{"compound": "amorphous Si₃N₄ surface with 4.3 NH₂ and 4.3 NH groups per nm²", "system": "N atom (bonded to 2 C and Hf, and to Si of the surface) of intact adsorbed Hf(NMe2)4, surface coverage 0.86 nm⁻²", "method": "r2SCAN on r2SCAN+rVV10 geometries", "remark": "one small patch, and a learned potential made the glass; the surface is metastable, as it has a lower form; a bond of the surface opens", "ground-state q_Bader(N) [e]": -1.52, "atoms-in-molecules (AIM) charge on N with the core vacancy present and its charge counted [e]": -1.33, "core-hole-induced increase in the adsorbate's Bader electron count (overestimates CT)": 0.16}